Relaxed structures from a DFT study of the reaction OH* + NH3 → NH2* + H2O (surface group's replacement) on hydroxylated anatase TiO2(001), with 4.7 terminal OH per nm²

They can include metastable forms and reference structures, such as a clean host or a free molecule. Learned potentials proposed many of the starting structures, and made any amorphous part.

A slab (H15NO78Ti36), relaxed in r2SCAN+rVV10 with the first 63 atoms held:
130
Lattice="11.3252 0 0 0 11.3252 0 0 0 27.5" pbc="T T F"
H 8.209 0.358 6
H 1.219 0.565 6.51
H 5.074 3.08 6.616
O 7.602 0.597 6.709
H 11.316 2.146 6.725
O 0.296 0.587 6.818
O 3.492 0.589 6.821
H 3.692 1.567 6.768
H 7.426 2.144 6.76
O 11.254 3.138 6.788
O 4.137 3.077 6.883
O 7.269 3.125 6.881
O 0.017 5.879 7.621
O 3.733 5.895 7.627
O 7.56 5.909 7.598
O 11.28 9.149 7.622
O 3.805 9.166 7.598
O 7.571 9.197 7.658
Ti 11.31 4.165 8.206
Ti 3.755 10.856 8.22
Ti 7.536 10.867 8.233
Ti 3.772 4.221 8.28
Ti 7.527 4.213 8.252
Ti 11.322 10.812 8.269
Ti -0.001 7.499 8.414
Ti 3.772 7.538 8.405
Ti 7.549 7.511 8.417
O 5.666 11.151 8.643
O 1.909 3.917 8.657
O 9.411 4.004 8.693
O 9.453 11.131 8.65
O 5.644 4.198 8.778
O 5.663 7.532 8.775
O 9.434 7.519 8.785
O 1.884 7.566 8.78
O 1.871 10.9 8.752
O 3.765 3.738 10.233
O 7.541 3.722 10.218
O 11.323 3.737 10.187
O 7.551 11.246 10.197
O 11.315 11.25 10.237
O 3.781 11.277 10.204
O 3.774 7.502 10.328
O 7.546 7.479 10.333
O 11.324 7.494 10.337
Ti 1.874 3.714 10.639
Ti 9.431 3.734 10.633
Ti 5.655 11.305 10.639
Ti 9.438 11.298 10.65
Ti 5.659 3.75 10.664
Ti 1.887 7.501 10.727
Ti 5.658 7.518 10.728
Ti 9.437 7.509 10.728
Ti 1.89 11.271 10.658
O 1.876 1.839 11.058
O 5.665 1.846 11.059
O 9.434 1.844 11.06
O 1.883 5.615 11.093
O 5.657 5.631 11.125
O 9.435 5.617 11.103
O 1.894 9.389 11.119
O 5.66 9.404 11.093
O 9.427 9.398 11.096
O 5.643 11.283 12.599
O 9.441 11.299 12.639
O 1.877 3.725 12.675
O 5.674 3.726 12.692
O 9.418 3.729 12.682
O 1.877 7.511 12.675
O 5.659 7.516 12.698
O 9.445 7.51 12.686
O 1.886 11.295 12.653
Ti 1.876 9.413 13.043
Ti 5.655 9.409 13.029
Ti 9.448 9.416 13.031
Ti 5.646 1.826 13.07
Ti 1.87 1.853 13.117
Ti 9.447 1.863 13.107
Ti 1.877 5.605 13.096
Ti 5.664 5.588 13.115
Ti 9.447 5.6 13.12
O 3.77 9.424 13.435
O 7.547 9.423 13.418
O 11.324 9.434 13.438
O 7.542 1.815 13.505
O 3.77 1.863 13.528
O 3.783 5.632 13.528
O 11.323 5.612 13.542
O 11.31 1.857 13.554
O 7.543 5.646 13.569
O 5.662 1.355 14.951
O 1.898 5.977 15.007
O 1.884 9.375 14.997
O 5.664 9.418 14.979
O 9.432 9.366 14.974
O 1.906 1.608 15.07
O 9.381 1.652 15.097
O 5.643 5.731 15.124
O 9.45 5.84 15.078
Ti 7.55 9.366 15.33
Ti 7.525 1.33 15.441
Ti 3.77 9.396 15.352
Ti 11.32 9.41 15.378
Ti 3.784 1.37 15.494
Ti 7.56 6.034 15.53
Ti 0.017 6.087 15.526
Ti 3.777 6.064 15.484
Ti 0 1.422 15.57
O 3.816 7.736 16.119
O 7.53 7.725 16.124
O 7.594 11.006 16.132
O 11.307 7.765 16.175
O 3.75 11.015 16.166
O 11.292 11.017 16.189
O 7.094 2.432 16.901
O 4.134 2.459 16.87
O 11.304 2.499 16.9
H 3.883 3.427 16.944
H 0.217 3.994 16.879
H 7.314 4.027 16.909
O 3.443 4.929 16.913
O 0.218 5.009 16.932
O 7.62 4.97 16.983
H 6.128 2.4 17.071
H 2.51 4.935 17.184
H 10.183 2.898 17.797
H 9.063 4.201 18.003
H 8.54 2.681 18.293
N 9.355 3.292 18.393
H 9.628 3.391 19.363

A slab (H15NO78Ti36), relaxed in r2SCAN+rVV10 with the first 63 atoms held:
130
Lattice="11.3252 0 0 0 11.3252 0 0 0 27.5" pbc="T T F"
H 8.209 0.358 6
H 1.219 0.565 6.51
H 5.074 3.08 6.616
O 7.602 0.597 6.709
H 11.316 2.146 6.725
O 0.296 0.587 6.818
O 3.492 0.589 6.821
H 3.692 1.567 6.768
H 7.426 2.144 6.76
O 11.254 3.138 6.788
O 4.137 3.077 6.883
O 7.269 3.125 6.881
O 0.017 5.879 7.621
O 3.733 5.895 7.627
O 7.56 5.909 7.598
O 11.28 9.149 7.622
O 3.805 9.166 7.598
O 7.571 9.197 7.658
Ti 11.31 4.165 8.206
Ti 3.755 10.856 8.22
Ti 7.536 10.867 8.233
Ti 3.772 4.221 8.28
Ti 7.527 4.213 8.252
Ti 11.322 10.812 8.269
Ti -0.001 7.499 8.414
Ti 3.772 7.538 8.405
Ti 7.549 7.511 8.417
O 5.666 11.151 8.643
O 1.909 3.917 8.657
O 9.411 4.004 8.693
O 9.453 11.131 8.65
O 5.644 4.198 8.778
O 5.663 7.532 8.775
O 9.434 7.519 8.785
O 1.884 7.566 8.78
O 1.871 10.9 8.752
O 3.765 3.738 10.233
O 7.541 3.722 10.218
O 11.323 3.737 10.187
O 7.551 11.246 10.197
O 11.315 11.25 10.237
O 3.781 11.277 10.204
O 3.774 7.502 10.328
O 7.546 7.479 10.333
O 11.324 7.494 10.337
Ti 1.874 3.714 10.639
Ti 9.431 3.734 10.633
Ti 5.655 11.305 10.639
Ti 9.438 11.298 10.65
Ti 5.659 3.75 10.664
Ti 1.887 7.501 10.727
Ti 5.658 7.518 10.728
Ti 9.437 7.509 10.728
Ti 1.89 11.271 10.658
O 1.876 1.839 11.058
O 5.665 1.846 11.059
O 9.434 1.844 11.06
O 1.883 5.615 11.093
O 5.657 5.631 11.125
O 9.435 5.617 11.103
O 1.894 9.389 11.119
O 5.66 9.404 11.093
O 9.427 9.398 11.096
O 1.881 11.288 12.646
O 5.654 11.293 12.616
O 9.438 11.291 12.627
O 1.894 3.73 12.673
O 5.658 3.732 12.689
O 9.418 3.733 12.685
O 1.884 7.504 12.686
O 5.654 7.519 12.698
O 9.435 7.513 12.68
Ti 1.879 9.411 13.04
Ti 5.654 9.417 13.029
Ti 9.436 9.414 13.028
Ti 1.885 1.849 13.104
Ti 5.656 1.835 13.102
Ti 9.438 1.851 13.105
Ti 1.88 5.598 13.108
Ti 5.654 5.588 13.106
Ti 9.438 5.596 13.108
O 3.769 9.44 13.43
O 7.546 9.442 13.422
O 11.32 9.42 13.434
O 7.545 1.848 13.531
O 3.77 1.855 13.538
O 11.322 1.864 13.522
O 11.322 5.617 13.543
O 7.529 5.659 13.547
O 3.785 5.651 13.551
O 5.663 1.481 15.012
O 9.434 1.522 15.026
O 1.878 1.557 15.04
O 1.88 9.369 14.992
O 5.66 9.407 14.977
O 9.43 9.358 14.978
O 1.891 5.865 15.056
O 9.425 5.879 15.05
O 5.658 5.694 15.157
Ti 3.77 9.399 15.347
Ti 7.546 9.389 15.337
Ti 11.319 9.374 15.358
Ti 0.007 1.365 15.503
Ti 3.777 1.376 15.519
Ti 7.539 1.358 15.497
Ti 3.777 6.046 15.516
Ti 7.536 6.045 15.502
Ti 11.32 6.052 15.522
O 3.798 7.722 16.104
O 7.515 7.722 16.104
O 11.318 7.742 16.161
O 3.755 11 16.167
O 7.579 10.997 16.169
O 11.293 11.006 16.168
O 3.835 2.436 16.907
O 7.517 2.401 16.931
O 11.258 2.428 16.932
O 11.308 4.98 16.937
H 3.804 3.427 17.009
H 7.521 3.399 16.982
H 11.314 3.971 16.96
O 3.545 4.985 17.017
O 7.797 4.954 16.982
H 8.71 4.993 17.305
H 2.659 5.032 17.405
H 10.639 2.054 17.74
H 8.768 1.712 18.357
H 9.788 0.465 18.696
N 9.697 1.475 18.709
H 9.779 1.787 19.668

A slab (H15NO78Ti36), relaxed in r2SCAN+rVV10 with the first 63 atoms held:
130
Lattice="11.3252 0 0 0 11.3252 0 0 0 27.5" pbc="T T F"
H 8.209 0.358 6
H 1.219 0.565 6.51
H 5.074 3.08 6.616
O 7.602 0.597 6.709
H 11.316 2.146 6.725
O 0.296 0.587 6.818
O 3.492 0.589 6.821
H 3.692 1.567 6.768
H 7.426 2.144 6.76
O 11.254 3.138 6.788
O 4.137 3.077 6.883
O 7.269 3.125 6.881
O 0.017 5.879 7.621
O 3.733 5.895 7.627
O 7.56 5.909 7.598
O 11.28 9.149 7.622
O 3.805 9.166 7.598
O 7.571 9.197 7.658
Ti 11.31 4.165 8.206
Ti 3.755 10.856 8.22
Ti 7.536 10.867 8.233
Ti 3.772 4.221 8.28
Ti 7.527 4.213 8.252
Ti 11.322 10.812 8.269
Ti -0.001 7.499 8.414
Ti 3.772 7.538 8.405
Ti 7.549 7.511 8.417
O 5.666 11.151 8.643
O 1.909 3.917 8.657
O 9.411 4.004 8.693
O 9.453 11.131 8.65
O 5.644 4.198 8.778
O 5.663 7.532 8.775
O 9.434 7.519 8.785
O 1.884 7.566 8.78
O 1.871 10.9 8.752
O 3.765 3.738 10.233
O 7.541 3.722 10.218
O 11.323 3.737 10.187
O 7.551 11.246 10.197
O 11.315 11.25 10.237
O 3.781 11.277 10.204
O 3.774 7.502 10.328
O 7.546 7.479 10.333
O 11.324 7.494 10.337
Ti 1.874 3.714 10.639
Ti 9.431 3.734 10.633
Ti 5.655 11.305 10.639
Ti 9.438 11.298 10.65
Ti 5.659 3.75 10.664
Ti 1.887 7.501 10.727
Ti 5.658 7.518 10.728
Ti 9.437 7.509 10.728
Ti 1.89 11.271 10.658
O 1.876 1.839 11.058
O 5.665 1.846 11.059
O 9.434 1.844 11.06
O 1.883 5.615 11.093
O 5.657 5.631 11.125
O 9.435 5.617 11.103
O 1.894 9.389 11.119
O 5.66 9.404 11.093
O 9.427 9.398 11.096
O 5.661 11.294 12.629
O 9.428 11.292 12.632
O 1.866 3.719 12.674
O 5.616 3.722 12.674
O 9.46 3.72 12.673
O 1.884 7.516 12.667
O 5.685 7.514 12.705
O 9.426 7.505 12.692
O 1.891 11.289 12.654
Ti 1.911 9.413 13.037
Ti 9.416 9.411 13.033
Ti 5.624 1.845 13.084
Ti 1.876 1.858 13.095
Ti 9.414 1.859 13.08
Ti 1.876 5.617 13.09
Ti 5.654 5.587 13.115
Ti 9.434 5.595 13.121
Ti 5.719 9.412 13.055
O 0.011 9.39 13.425
O 3.797 9.401 13.435
O 3.738 1.802 13.537
O 7.536 1.839 13.47
O 11.312 1.771 13.529
O 3.761 5.638 13.512
O 7.536 5.557 13.546
O 11.321 5.611 13.539
O 7.571 9.406 13.466
O 5.648 1.717 15.023
O 1.887 6.055 14.987
O 1.905 9.425 15.002
O 9.449 9.44 14.979
O 5.695 9.468 15
O 9.407 1.722 15.061
O 1.85 1.75 15.111
O 5.606 5.666 15.102
O 9.449 5.821 15.072
Ti 0.037 9.418 15.322
Ti 3.827 9.432 15.338
Ti 7.522 1.484 15.444
Ti 11.321 1.443 15.485
Ti 3.769 1.46 15.546
Ti 7.527 5.951 15.522
Ti 0.005 6.103 15.504
Ti 3.766 6.088 15.475
Ti 7.617 9.391 15.47
O 7.394 7.654 15.98
O 7.444 11.167 16.008
O 3.845 7.771 16.099
O 3.777 11.086 16.122
O 11.28 11.092 16.099
O 11.263 7.807 16.152
O 3.382 4.987 16.905
O 0.278 5.056 16.913
O 3.9 2.458 17.001
O 7.454 2.478 17.027
O 11.122 2.539 16.978
H 3.774 3.446 17.046
H 0.131 4.068 16.983
O 7.612 5.044 17.036
H 7.614 4.053 17.114
H 2.438 5.001 17.148
H 10.235 2.541 17.362
H 6.621 2.364 17.506
N 8.55 9.359 17.54
H 9.162 8.551 17.603
H 9.094 10.2 17.702
H 7.859 9.28 18.278

A slab (H15NO78Ti36), relaxed in r2SCAN+rVV10 with the first 63 atoms held:
130
Lattice="11.3252 0 0 0 11.3252 0 0 0 27.5" pbc="T T F"
H 8.209 0.358 6
H 1.219 0.565 6.51
H 5.074 3.08 6.616
O 7.602 0.597 6.709
H 11.316 2.146 6.725
O 0.296 0.587 6.818
O 3.492 0.589 6.821
H 3.692 1.567 6.768
H 7.426 2.144 6.76
O 11.254 3.138 6.788
O 4.137 3.077 6.883
O 7.269 3.125 6.881
O 0.017 5.879 7.621
O 3.733 5.895 7.627
O 7.56 5.909 7.598
O 11.28 9.149 7.622
O 3.805 9.166 7.598
O 7.571 9.197 7.658
Ti 11.31 4.165 8.206
Ti 3.755 10.856 8.22
Ti 7.536 10.867 8.233
Ti 3.772 4.221 8.28
Ti 7.527 4.213 8.252
Ti 11.322 10.812 8.269
Ti -0.001 7.499 8.414
Ti 3.772 7.538 8.405
Ti 7.549 7.511 8.417
O 9.453 11.131 8.65
O 5.666 11.151 8.643
O 1.91 3.917 8.657
O 9.411 4.004 8.693
O 5.644 4.198 8.778
O 5.663 7.532 8.775
O 9.434 7.519 8.785
O 1.884 7.566 8.78
O 1.871 10.9 8.752
O 3.765 3.738 10.233
O 7.541 3.722 10.218
O 11.323 3.737 10.187
O 7.551 11.246 10.197
O 11.315 11.25 10.237
O 3.781 11.277 10.204
O 3.774 7.502 10.328
O 7.546 7.479 10.333
O 11.324 7.494 10.337
Ti 1.874 3.714 10.639
Ti 9.431 3.734 10.633
Ti 5.655 11.305 10.639
Ti 9.438 11.298 10.65
Ti 5.659 3.75 10.664
Ti 1.887 7.501 10.727
Ti 5.658 7.518 10.728
Ti 9.437 7.51 10.728
Ti 1.89 11.271 10.658
O 1.876 1.839 11.058
O 5.665 1.846 11.06
O 9.434 1.844 11.06
O 1.883 5.615 11.093
O 5.657 5.632 11.125
O 9.435 5.617 11.103
O 1.894 9.389 11.119
O 5.66 9.404 11.093
O 9.427 9.398 11.096
O 5.638 11.285 12.608
O 9.458 11.295 12.643
O 1.896 3.722 12.663
O 5.66 3.721 12.696
O 9.383 3.723 12.661
O 1.88 7.511 12.666
O 5.659 7.521 12.698
O 9.457 7.503 12.697
O 1.878 11.297 12.662
Ti 1.868 9.414 13.045
Ti 5.68 9.41 13.03
Ti 5.634 1.827 13.079
Ti 1.872 1.865 13.097
Ti 9.406 1.867 13.08
Ti 1.881 5.615 13.085
Ti 5.665 5.591 13.121
Ti 9.422 5.593 13.119
Ti 9.496 9.412 13.054
O 3.782 9.409 13.434
O 7.571 9.409 13.423
O 3.749 1.824 13.539
O 7.528 1.778 13.486
O 11.302 1.854 13.509
O 11.318 5.549 13.514
O 3.776 5.624 13.525
O 0.023 9.389 13.475
O 7.529 5.644 13.565
O 5.652 1.47 14.994
O 1.888 6.051 14.97
O 1.898 9.385 14.999
O 9.467 9.409 14.998
O 5.682 9.476 14.988
O 1.86 1.776 15.102
O 9.378 1.824 15.071
O 9.437 5.717 15.073
O 5.624 5.782 15.118
Ti 3.814 9.426 15.335
Ti 7.597 9.397 15.326
Ti 3.767 1.427 15.518
Ti 7.532 1.398 15.46
Ti 11.294 1.53 15.47
Ti 11.32 5.992 15.477
Ti 3.76 6.1 15.472
Ti 0.062 9.384 15.48
Ti 7.55 6.034 15.559
O 11.18 11.193 15.94
O 11.176 7.668 16.057
O 3.798 7.785 16.132
O 7.555 7.755 16.101
O 7.619 11.065 16.108
O 3.685 11.059 16.156
O 4.029 2.481 16.923
O 7.221 2.492 16.921
O 0.36 4.975 16.903
O 3.365 4.966 16.871
H 3.824 3.46 16.978
H 0.162 4.003 17.043
O 7.574 5.057 17.023
O 11.182 2.489 17.075
H 7.52 4.066 17.062
H 2.404 4.93 17.058
H 6.291 2.475 17.207
N 0.982 9.487 17.548
H 10.387 2.379 17.607
H 1.588 10.298 17.615
H 1.531 8.648 17.706
H 0.29 9.548 18.288

A slab (H13NO77Ti36), relaxed in r2SCAN+rVV10 with the first 63 atoms held:
127
Lattice="11.3252 0 0 0 11.3252 0 0 0 27.5" pbc="T T F"
H 8.209 0.358 6
H 1.219 0.565 6.51
H 5.074 3.08 6.616
O 7.602 0.597 6.709
H 11.316 2.146 6.725
O 0.296 0.587 6.818
O 3.492 0.589 6.821
H 3.692 1.567 6.768
H 7.426 2.144 6.76
O 11.254 3.138 6.788
O 4.137 3.077 6.883
O 7.269 3.125 6.881
O 0.017 5.879 7.621
O 3.733 5.895 7.627
O 7.56 5.909 7.598
O 11.28 9.149 7.622
O 3.805 9.166 7.598
O 7.571 9.197 7.658
Ti 11.31 4.165 8.206
Ti 3.755 10.856 8.22
Ti 7.536 10.867 8.233
Ti 3.772 4.221 8.28
Ti 7.527 4.213 8.252
Ti 11.322 10.812 8.269
Ti -0.001 7.499 8.414
Ti 3.772 7.538 8.405
Ti 7.549 7.511 8.417
O 5.666 11.151 8.643
O 1.909 3.917 8.657
O 9.411 4.004 8.693
O 9.453 11.131 8.65
O 5.644 4.198 8.778
O 5.663 7.532 8.775
O 9.434 7.519 8.785
O 1.884 7.566 8.78
O 1.871 10.9 8.752
O 3.765 3.738 10.233
O 7.541 3.722 10.218
O 11.323 3.737 10.187
O 7.551 11.246 10.197
O 11.315 11.25 10.237
O 3.781 11.277 10.204
O 3.774 7.502 10.328
O 7.546 7.479 10.333
O 11.324 7.494 10.337
Ti 1.874 3.714 10.639
Ti 9.431 3.734 10.633
Ti 5.655 11.305 10.639
Ti 9.438 11.298 10.65
Ti 5.659 3.75 10.664
Ti 1.887 7.501 10.727
Ti 5.658 7.518 10.728
Ti 9.437 7.509 10.728
Ti 1.89 11.271 10.658
O 1.876 1.839 11.058
O 5.665 1.846 11.059
O 9.434 1.844 11.06
O 1.883 5.615 11.093
O 5.657 5.631 11.125
O 9.435 5.617 11.103
O 1.894 9.389 11.119
O 5.66 9.404 11.093
O 9.427 9.398 11.096
O 5.64 11.294 12.618
O 9.432 11.292 12.636
O 1.876 3.71 12.669
O 5.667 3.712 12.694
O 9.42 3.715 12.678
O 1.887 7.516 12.651
O 5.649 7.516 12.7
O 9.433 7.505 12.686
O 1.892 11.292 12.657
Ti 1.88 9.412 13.042
Ti 5.651 9.409 13.031
Ti 9.439 9.412 13.03
Ti 5.647 1.836 13.095
Ti 1.896 1.868 13.091
Ti 9.415 1.873 13.076
Ti 1.869 5.626 13.092
Ti 5.662 5.591 13.131
Ti 9.448 5.609 13.141
O 11.323 9.335 13.432
O 3.768 9.38 13.439
O 7.543 9.38 13.415
O 11.31 1.745 13.51
O 7.556 1.776 13.517
O 0.005 5.534 13.524
O 3.77 5.577 13.529
O 3.754 1.812 13.551
O 7.535 5.598 13.572
O 1.906 6.22 14.928
O 5.671 1.593 15.032
O 1.881 9.466 14.997
O 5.661 9.544 14.974
O 9.431 9.479 14.972
O 1.848 1.796 15.12
O 9.435 1.821 15.12
O 5.623 5.84 15.102
O 9.442 5.931 15.051
Ti 7.544 9.431 15.329
Ti 11.32 1.434 15.436
Ti 11.319 9.392 15.362
Ti 3.77 9.458 15.358
Ti 7.551 1.436 15.493
Ti 3.778 1.467 15.548
Ti 0.033 6.106 15.523
Ti 3.748 6.146 15.459
Ti 7.554 6.087 15.534
O 3.838 7.83 16.134
O 7.515 7.814 16.11
O 7.594 11.107 16.115
O 11.307 11.14 16.074
O 11.292 7.86 16.223
O 3.73 11.111 16.157
O 0.364 4.976 16.719
O 3.288 4.984 16.805
H 2.313 4.956 16.942
O 3.933 2.5 16.984
O 7.337 2.506 16.995
H 3.76 3.486 16.995
H 7.568 4.082 17.035
O 7.607 5.074 16.965
H 0.056 3.492 17.148
N 11.243 2.452 17.283
H 6.455 2.443 17.393
H 10.348 2.303 17.743
H 0.648 2.116 17.906

A slab (H13NO77Ti36), relaxed in r2SCAN+rVV10 with the first 63 atoms held:
127
Lattice="11.3252 0 0 0 11.3252 0 0 0 27.5" pbc="T T F"
H 8.209 0.358 6
H 1.219 0.565 6.51
H 5.074 3.08 6.616
O 7.602 0.597 6.709
H 11.316 2.146 6.725
O 0.296 0.587 6.818
O 3.492 0.589 6.821
H 3.692 1.567 6.768
H 7.426 2.144 6.76
O 11.254 3.138 6.788
O 4.137 3.077 6.883
O 7.269 3.125 6.881
O 0.017 5.879 7.621
O 3.733 5.895 7.627
O 7.56 5.909 7.598
O 11.28 9.149 7.622
O 3.805 9.166 7.598
O 7.571 9.197 7.658
Ti 11.31 4.165 8.206
Ti 3.755 10.856 8.22
Ti 7.536 10.867 8.233
Ti 3.772 4.221 8.28
Ti 7.527 4.213 8.252
Ti 11.322 10.812 8.269
Ti -0.001 7.499 8.414
Ti 3.772 7.538 8.405
Ti 7.549 7.511 8.417
O 5.666 11.151 8.643
O 1.909 3.917 8.657
O 9.411 4.004 8.693
O 9.453 11.131 8.65
O 5.644 4.198 8.778
O 5.663 7.532 8.775
O 9.434 7.519 8.785
O 1.884 7.566 8.78
O 1.871 10.9 8.752
O 3.765 3.738 10.233
O 7.541 3.722 10.218
O 11.323 3.737 10.187
O 7.551 11.246 10.197
O 11.315 11.25 10.237
O 3.781 11.277 10.204
O 3.774 7.502 10.328
O 7.546 7.479 10.333
O 11.324 7.494 10.337
Ti 1.874 3.714 10.639
Ti 9.431 3.734 10.633
Ti 5.655 11.305 10.639
Ti 9.438 11.298 10.65
Ti 5.659 3.75 10.664
Ti 1.887 7.501 10.727
Ti 5.658 7.518 10.728
Ti 9.437 7.509 10.728
Ti 1.89 11.271 10.658
O 1.876 1.839 11.058
O 5.665 1.846 11.059
O 9.434 1.844 11.06
O 1.883 5.615 11.093
O 5.657 5.631 11.125
O 9.435 5.617 11.103
O 1.894 9.389 11.119
O 5.66 9.404 11.093
O 9.427 9.398 11.096
O 1.891 11.285 12.648
O 5.659 11.301 12.629
O 9.423 11.291 12.636
O 1.879 3.706 12.669
O 5.663 3.716 12.694
O 9.432 3.715 12.676
O 1.89 7.495 12.692
O 5.658 7.532 12.668
O 9.426 7.508 12.68
Ti 1.876 9.399 13.041
Ti 5.655 9.421 13.028
Ti 9.436 9.413 13.03
Ti 1.899 1.847 13.087
Ti 5.654 1.856 13.107
Ti 9.425 1.873 13.076
Ti 1.866 5.592 13.123
Ti 5.662 5.618 13.104
Ti 9.448 5.611 13.132
O 11.318 9.331 13.426
O 3.77 9.386 13.431
O 7.543 9.369 13.425
O 11.309 1.742 13.495
O 3.77 1.801 13.545
O 7.56 1.782 13.541
O 0.001 5.55 13.542
O 3.777 5.587 13.529
O 7.539 5.571 13.548
O 9.404 5.986 15.036
O 5.65 6.113 14.986
O 1.878 9.508 14.985
O 5.657 9.521 14.98
O 9.43 9.496 14.975
O 1.85 1.732 15.066
O 5.671 1.716 15.082
O 9.454 1.82 15.121
O 1.93 5.901 15.07
Ti 7.544 9.447 15.336
Ti 3.767 9.472 15.345
Ti 11.316 1.417 15.435
Ti 11.317 9.388 15.359
Ti 3.766 1.479 15.547
Ti 7.558 1.47 15.514
Ti 7.539 6.144 15.489
Ti 3.775 6.156 15.461
Ti 11.316 6.067 15.572
O 3.755 7.84 16.12
O 7.544 7.852 16.146
O 3.754 11.121 16.149
O 7.56 11.14 16.109
O 11.294 11.129 16.088
O 0.007 7.855 16.208
O 11.281 4.97 16.806
O 4.11 5.028 16.884
O 7.332 5.065 16.878
O 3.69 2.488 17.006
H 3.766 3.483 17.025
H 7.493 4.087 16.991
O 7.535 2.505 17.065
H 5.047 5.058 17.144
H 0.08 3.474 17.16
N 0.192 2.422 17.267
H 1.129 2.25 17.63
H 6.88 2.249 17.726
H 10.844 2.094 17.952

A slab (H13NO77Ti36), relaxed in r2SCAN+rVV10 with the first 63 atoms held:
127
Lattice="11.3252 0 0 0 11.3252 0 0 0 27.5" pbc="T T F"
H 8.209 0.358 6
H 1.219 0.565 6.51
H 5.074 3.08 6.616
O 7.602 0.597 6.709
H 11.316 2.146 6.725
O 0.296 0.587 6.818
O 3.492 0.589 6.821
H 3.692 1.567 6.768
H 7.426 2.144 6.76
O 11.254 3.138 6.788
O 4.137 3.077 6.883
O 7.269 3.125 6.881
O 0.017 5.879 7.621
O 3.733 5.895 7.627
O 7.56 5.909 7.598
O 11.28 9.149 7.622
O 3.805 9.166 7.598
O 7.571 9.197 7.658
Ti 11.31 4.165 8.206
Ti 3.755 10.856 8.22
Ti 7.536 10.867 8.233
Ti 3.772 4.221 8.28
Ti 7.527 4.213 8.252
Ti 11.322 10.812 8.269
Ti -0.001 7.499 8.414
Ti 3.772 7.538 8.405
Ti 7.549 7.511 8.417
O 9.453 11.131 8.65
O 5.666 11.151 8.643
O 1.91 3.917 8.657
O 9.411 4.004 8.693
O 5.644 4.198 8.778
O 5.663 7.532 8.775
O 9.434 7.519 8.785
O 1.884 7.566 8.78
O 1.871 10.9 8.752
O 3.765 3.738 10.233
O 7.541 3.722 10.218
O 11.323 3.737 10.187
O 7.551 11.246 10.197
O 11.315 11.25 10.237
O 3.781 11.277 10.204
O 3.774 7.502 10.328
O 7.546 7.479 10.333
O 11.324 7.494 10.337
Ti 1.874 3.714 10.639
Ti 9.431 3.734 10.633
Ti 5.655 11.305 10.639
Ti 9.438 11.298 10.65
Ti 5.659 3.75 10.664
Ti 1.887 7.501 10.727
Ti 5.658 7.518 10.728
Ti 9.437 7.51 10.728
Ti 1.89 11.271 10.658
O 1.876 1.839 11.058
O 5.665 1.846 11.06
O 9.434 1.844 11.06
O 1.883 5.615 11.093
O 5.657 5.632 11.125
O 9.435 5.617 11.103
O 1.894 9.389 11.119
O 5.66 9.404 11.093
O 9.427 9.398 11.096
O 5.635 11.287 12.601
O 9.447 11.295 12.634
O 1.87 3.723 12.673
O 5.658 3.722 12.694
O 9.439 3.723 12.679
O 1.886 7.512 12.671
O 5.672 7.519 12.703
O 9.412 7.509 12.691
O 1.887 11.294 12.657
Ti 1.886 9.413 13.038
Ti 5.652 9.408 13.028
Ti 9.429 9.412 13.026
Ti 5.653 1.829 13.076
Ti 1.887 1.863 13.103
Ti 9.434 1.864 13.091
Ti 1.878 5.614 13.101
Ti 5.677 5.586 13.134
Ti 9.418 5.598 13.136
O 3.769 9.411 13.437
O 7.542 9.447 13.42
O 11.321 9.381 13.424
O 3.761 1.848 13.534
O 7.552 1.822 13.496
O 11.321 1.806 13.544
O 3.778 5.623 13.536
O 11.318 5.606 13.545
O 7.539 5.599 13.584
O 5.668 1.401 14.962
O 1.891 6.03 14.996
O 1.878 9.419 14.994
O 9.431 9.421 14.973
O 5.659 9.476 14.982
O 1.881 1.712 15.095
O 9.419 1.684 15.081
O 5.632 5.777 15.128
O 9.447 5.851 15.079
Ti 7.543 9.436 15.337
Ti 11.318 9.397 15.336
Ti 3.771 9.434 15.358
Ti 0.005 1.425 15.507
Ti 3.791 1.419 15.509
Ti 7.539 1.392 15.461
Ti 0.003 6.086 15.511
Ti 3.773 6.1 15.485
Ti 7.551 6.085 15.607
O 3.812 7.782 16.121
O 7.526 7.787 16.122
O 11.296 7.79 16.147
O 11.3 11.086 16.097
O 3.726 11.062 16.165
O 7.6 11.052 16.153
O 7.193 2.533 16.826
O 4.104 2.521 16.866
H 3.858 3.491 16.949
O 0.241 5.026 16.914
O 3.413 4.98 16.913
O 11.276 2.477 17.033
H 6.247 2.618 17.05
H 0.1 4.043 17.014
H 2.473 4.978 17.166
N 7.638 5.253 17.264
H 7.685 4.249 17.415
H 10.728 2.191 17.772
H 7.713 5.787 18.12
